Calculated properties

Within PBEsol, Li-substituted wurtzite Zn0.67Mg0.33O, 4.17% on cation sites, with 2.08% of O sites vacant to compensate (unstressed single-domain crystal, disorder represented by a single Zn30Mg16Li2O47 quasirandom cell) (remark: not checked against measurements) is found to have a piezoelectric coefficient e33 of 1.42 C m⁻², a piezoelectric coefficient e31 of -0.61 C m⁻², a piezoelectric coefficient e15 of -0.44 C m⁻² and an effective piezoelectric stress coefficient e31,f of a clamped film of -1.40 C m⁻². rutile TiO2 with 2 Sc for Ti and 1 O vacancy in 8 formula units (lowest arrangement found, (101) film clamped to the lattice of SnO2, space group P1) was studied in r²SCAN+rVV10 (remark: not checked against measurements), where its elastic strain energy relative to the stress-free state equals 44.3 meV per formula unit, its average in-plane stress (tensile positive) equals 7.3 GPa, its in-plane strain ε_∥ applied via the basal lattice parameter (> 0 for tension) equals 2.37 % and its film in-plane strain set through cell parameter c (positive in tension) equals 4.79 %. Within r2SCAN, glide by [001] on the (010) slip plane of ZrSi2 [Cmcm, no. 63] (1.54 Å gap between the atomic planes sheared past each other, b as the long axis and c as the short axis) is found to have a magnitude of the slip vector of 3.666 angstrom. Within transition-state theory on ωB97M-V//r²SCAN+rVV10, the etch step (*O)(*Si)(*SiH)SiF + HF(g) → (*O)(*Si)SiF2 + *SiH2 (HF breaking the Si-Si dimer bond; O inserted in one of its back bonds) on Si(100)-(2×1) slab fully H-capped at the dimers, one H per dimer atom (periodic surface cell, 1.18 nm² in area) (remark: r2SCAN+rVV10 missed its lab check on barriers) is found to have a log10 of the rate per vacant site in s⁻¹ for barrier crossing from the gas phase, 1 Torr and 25 °C of -18.1, a log10 of the rate per vacant site in s⁻¹ for barrier crossing from the gas phase, 1 Torr and 250 °C of -9.0, a log10 of the rate per vacant site in s⁻¹ for barrier crossing from the gas phase, 1 Torr and 600 °C of -4.0, a log10 of the rate constant (s⁻¹) from the adsorbed state at 25 °C of -14.2, a log10 of the rate constant (s⁻¹) from the adsorbed state at 250 °C of -2.9 and a log10 of the rate constant (s⁻¹) from the adsorbed state at 600 °C of 3.2. Within transition-state theory on HSE06-D3(BJ)//r²SCAN+rVV10, the reaction O-H* + O-Hf(NEtMe)3* → (O)2Hf(NEtMe)2* + HNEtMe (later ligand exchange; following O-H* + Hf(NEtMe)4 → O-Hf(NEtMe)3* + HNEtMe; the grafted Hf is bonded to two O and one OH of the surface) on m-HfO2(001) surface hydroxylated with 7.6 bridge-bonded OH per nm² (slab model with a 1.06 nm² lateral cell) (remark: r2SCAN+rVV10 missed its lab check on barriers) is found to have a log10 of the rate coefficient for crossing the barrier, in s⁻¹, at 100 °C of 8.0, a log10 of the rate coefficient for crossing the barrier, in s⁻¹, at 200 °C of 9.0, a log10 of the rate coefficient for crossing the barrier, in s⁻¹, at 300 °C of 9.7 and a log10 of the rate coefficient for crossing the barrier, in s⁻¹, at 400 °C of 10.2. Within r2SCAN, H_i point defect near the interface of a-Al2O3 on a-SiO2 (distance to interface 2 = 4.9 Å, in a-Al2O3, CN(O) = 1 at q = +1, CN(Al) = 2 at q = -1) (remark: one site in one model; a metastable level in HSE06; includes a wider rearrangement of the stack; the H stays a proton, with its electrons on the stack's own atoms; not converged with the cell's size; the same calculation in HSE06 missed its lab check) is found to have a (0/-1) charge transition level above the VBM of amorphous Al2O3 of 1.20 eV. the aqueous cleavage of the In-N bond of [In(OH)3-NH2]⁻ (a cluster model of InN in an alkali) by HF with H3O⁺ (3 extra explicit H2O, [preassociated etchant] = 1 M, via initial coordination of the entering group to the metal) was studied in ωB97M-V/C-PCM//B3LYP-D4 (remark: this method missed its lab check; includes the metal's uptake of water; the metal may hold too few waters), where its relative Gibbs energy of the pre-reactive complex (25 °C, separated reactants as zero) equals -192.3 kJ mol⁻¹, its ΔG of TS1 for In-F bond formation at 25 °C with respect to the separate reactants equals -159.4 kJ mol⁻¹, its ΔG of the intermediate vs. separated reactants (bond intact, new ligand other than H2O on the metal, 25 °C) equals -208.5 kJ mol⁻¹, its ΔG‡(TS2) with respect to the separated reactants for In–N bond scission at 25 °C equals -158.9 kJ mol⁻¹ and its ΔG of the product complex vs. separated reactants (25 °C) equals -183.1 kJ mol⁻¹. Within transition-state theory on ωB97M(2)//PBE0-D3(BJ), the gas-phase reaction B(NEt2)3 + H2S → B(NEt2)2(SH) + HNEt2 (remark: not checked against measurements; the barrier from the reactants' complex may be much higher) is found to have a decadic logarithm of the rate per molecule (s⁻¹) at T = 200 °C with 100 Pa of the co-reactant of -6.3, a decadic logarithm of the rate per molecule (s⁻¹) at T = 300 °C with 100 Pa of the co-reactant of -4.7 and a decadic logarithm of the rate per molecule (s⁻¹) at T = 400 °C with 100 Pa of the co-reactant of -3.6.